First-principles data

hydroxyl-covered monoclinic HfO2(-111) with OH densities of 2.3 nm⁻² (terminal) and 2.3 nm⁻² (bridging), O atom (in C8H19N2OW; bonded to H and W, and to Hf of the surface) of the adsorbed product of the step O-W(NtBu)2(NMe2)* + H2O → O-W(NtBu)2(OH)* + HNMe2 (earlier: W(NtBu)2(NMe2)2 binds at O-H and loses NMe2 as HNMe2), 0.76 nm⁻² coverage
functional: r2SCAN on r2SCAN+rVV10 geometries
remark: the product may have lower forms
Bader charge on O in the ground state: -1.25 e
final-state partial charge on O from Bader analysis, including the charge of the core hole: -0.84 e
Bader electron gain ΔN of the adsorbate in response to core ionization (overestimates the transferred charge): 0.22

α-cristobalite SiO2(101) with 4.9 Q³ silanols/nm², O atom (in C2H7NOSb; bonded to H and Sb; accepting an H bond from O) of the adsorbed product of the step O-Sb(NMe2)2* + H2O → O-Sb(NMe2)(OH)* + HNMe2 (earlier: Sb(NMe2)3 binds at O-H and loses NMe2 as HNMe2), 0.61 nm⁻² coverage
functional: r2SCAN on r2SCAN+rVV10 geometries
remark: the product may have lower forms; less sure, as electrons probably drifted into a level that the hole pulls down
final-state partial charge on O from Bader analysis, including the charge of the core hole: -0.80 e
Bader electron gain ΔN of the adsorbate in response to core ionization (overestimates the transferred charge): 0.16

monoclinic zirconium(IV) oxide, Sc–Hf defect pair (Sc(Zr)–Hf(Zr)), charge state -1
functional: r²SCAN
average Bader charge of 2 O atoms 1.4 Å from the defect center: -1.35 e
average Bader charge of 2 O atoms 2.4 Å from the defect center: -1.30 e
average Bader charge of 2 O atoms 2.9 Å from the defect center: -1.36 e
Bader charge of one O atom 3.0 Å from the defect center: -1.36 e
Bader charge of one O atom 3.1 Å from the defect center: -1.35 e
average Bader charge of 2 O atoms 3.3 Å from the defect center: -1.29 e

pristine AlN (10-10) facet, O atom (bonded to C, and to Al of the surface; O-C 1.33 Å, O-surface Al 1.77 Å; one of 2 alike) of intact adsorbed Mo(CO)6, 1.08 nm⁻² coverage
functional: r2SCAN on r2SCAN+rVV10 geometries
remark: a bond of the surface opens
Bader charge on O in the ground state: -1.38 e
final-state partial charge on O from Bader analysis, including the charge of the core hole: -0.81 e
Bader electron gain ΔN of the adsorbate in response to core ionization (overestimates the transferred charge): 0.29
difference between the highest and lowest initial-state O 1s shifts of like atoms: 0.34 eV